DFT results

rutile VO2 [P42/mnm] (spins up-up-down-down) was studied in MS-PBEl, where its largest atomic spin magnetic moment equals 0.968 Bohr magnetons and its energy relative to the ferromagnetically initialized solution equals 90.97 meV per V atom.